Calculated properties

When Pd4Pt4Bi in I4/mmm is calculated with r2SCAN, the mean Bader basin volume (Pd) is 14.9 Å³, the mean Bader basin volume (Pt) is 16.8 Å³ and the mean Bader basin volume (Bi) is 17.0 Å³. When NbNi14Si in P4/mmm is calculated with r2SCAN, the mean Bader basin volume (Nb) is 11.8 Å³, the mean Bader basin volume (Ni) is 10.8 Å³ and the mean Bader basin volume (Si) is 11.3 Å³. When V4FeRu5 in P4/mmm is calculated with r2SCAN, the mean Bader basin volume (V) is 9.2 Å³, the mean Bader basin volume (Fe) is 10.6 Å³ and the mean Bader basin volume (Ru) is 17.3 Å³. When AsS in No. 12 is calculated with r²SCAN+rVV10, the mean Bader basin volume (As) is 22.0 Å³ and the mean Bader basin volume (S) is 26.6 Å³. We ran r2SCAN on ScNiRuSn in No. 216 and found that its mean Bader basin volume (Sc) is 10.0 Å³, its mean Bader basin volume (Ni) is 14.8 Å³, its mean Bader basin volume (Ru) is 20.2 Å³ and its mean Bader basin volume (Sn) is 18.2 Å³. When C<sub>20</sub>H<sub>20</sub>Cu<sub>5</sub>N<sub>6</sub>O<sub>14</sub> in No. 2 is calculated with r²SCAN+rVV10, the mean Bader basin volume (Cu) is 10.6 Å³, the mean Bader basin volume (C) is 9.1 Å³, the mean Bader basin volume (O) is 15.5 Å³, the mean Bader basin volume (N) is 10.6 Å³ and the mean Bader basin volume (H) is 4.7 Å³. When Er<sub>2</sub>Fe<sub>3</sub>Si<sub>5</sub> in No. 128 is calculated with r2SCAN, the mean Bader basin volume (Er) is 14.4 Å³, the mean Bader basin volume (Fe) is 12.7 Å³ and the mean Bader basin volume (Si) is 15.3 Å³. When Rb<sub>2</sub>LiCl<sub>3</sub> in No. 63 is calculated with r²SCAN+rVV10, the mean Bader basin volume (Rb) is 26.7 Å³, the mean Bader basin volume (Li) is 3.6 Å³ and the mean Bader basin volume (Cl) is 35.6 Å³. When Ag<sub>2</sub>Ga<sub>6</sub>Al in No. 187 is calculated with r2SCAN, the mean Bader basin volume (Ag) is 17.7 Å³, the mean Bader basin volume (Ga) is 17.6 Å³ and the mean Bader basin volume (Al) is 15.6 Å³. When CeYPdSe3 in Cmcm is calculated with r2SCAN, the mean Bader basin volume (Ce) is 21.0 Å³, the mean Bader basin volume (Y) is 14.9 Å³, the mean Bader basin volume (Pd) is 20.5 Å³ and the mean Bader basin volume (Se) is 28.0 Å³. When ErAuAl in No. 62 is calculated with r2SCAN, the mean Bader basin volume (Er) is 16.1 Å³, the mean Bader basin volume (Au) is 33.6 Å³ and the mean Bader basin volume (Al) is 10.8 Å³. When Hf<sub>3</sub>O in No. 167 is calculated with r2SCAN, the mean Bader basin volume (Hf) is 19.6 Å³ and the mean Bader basin volume (O) is 9.8 Å³. We ran r2SCAN on Ni<sub>6</sub>RhPd in No. 123 and found that its mean Bader basin volume (Ni) is 10.7 Å³, its mean Bader basin volume (Rh) is 14.5 Å³ and its mean Bader basin volume (Pd) is 14.7 Å³. We ran r2SCAN on Ca<sub>2</sub>Cu<sub>2</sub>Ga in No. 71 and found that its mean Bader basin volume (Ca) is 14.9 Å³, its mean Bader basin volume (Cu) is 22.4 Å³ and its mean Bader basin volume (Ga) is 27.8 Å³. We ran r2SCAN on MoCrSi<sub>4</sub> in No. 123 and found that its mean Bader basin volume (Mo) is 14.0 Å³, its mean Bader basin volume (Cr) is 10.3 Å³ and its mean Bader basin volume (Si) is 12.7 Å³. We ran r2SCAN on Sc<sub>2</sub>Hf<sub>2</sub>N<sub>3</sub> in No. 12 and found that its mean Bader basin volume (Sc) is 10.9 Å³, its mean Bader basin volume (Hf) is 15.7 Å³ and its mean Bader basin volume (N) is 13.1 Å³. We ran r²SCAN+rVV10 on C<sub>34</sub>H<sub>22</sub>F<sub>4</sub> in No. 2 and found that its mean Bader basin volume (C) is 10.7 Å³, its mean Bader basin volume (H) is 6.6 Å³ and its mean Bader basin volume (F) is 16.1 Å³. We ran r²SCAN+U on Rb<sub>3</sub>Mn<sub>2</sub>Cl<sub>2</sub>F<sub>5</sub> in No. 139 and found that its mean Bader basin volume (Rb) is 23.9 Å³, its mean Bader basin volume (Mn) is 10.4 Å³, its mean Bader basin volume (Cl) is 32.3 Å³ and its mean Bader basin volume (F) is 14.9 Å³. We ran r2SCAN on Y<sub>5</sub>HfRh<sub>6</sub> in No. 71 and found that its mean Bader basin volume (Y) is 14.4 Å³, its mean Bader basin volume (Hf) is 14.0 Å³ and its mean Bader basin volume (Rh) is 24.6 Å³. When CsHfCl14 in P1 is calculated with r²SCAN+rVV10, the mean Bader basin volume (Cs) is 36.3 Å³, the mean Bader basin volume (Hf) is 11.6 Å³ and the mean Bader basin volume (Cl) is 29.7 Å³. We ran r2SCAN on BaPdPtIn<sub>5</sub> in No. 44 and found that its mean Bader basin volume (Ba) is 28.3 Å³, its mean Bader basin volume (Pd) is 23.6 Å³, its mean Bader basin volume (Pt) is 26.8 Å³ and its mean Bader basin volume (In) is 23.4 Å³. We ran r2SCAN on Zr3Co in Cmcm and found that its mean Bader basin volume (Zr) is 19.6 Å³ and its mean Bader basin volume (Co) is 21.0 Å³. When TlSrInTe<sub>3</sub> in No. 63 is calculated with r²SCAN+rVV10, the mean Bader basin volume (Tl) is 32.7 Å³, the mean Bader basin volume (Sr) is 20.3 Å³, the mean Bader basin volume (In) is 23.1 Å³ and the mean Bader basin volume (Te) is 47.0 Å³. We ran r2SCAN on La<sub>4</sub>Ni<sub>3</sub>Cu in No. 25 and found that its mean Bader basin volume (La) is 24.7 Å³, its mean Bader basin volume (Ni) is 21.9 Å³ and its mean Bader basin volume (Cu) is 22.2 Å³.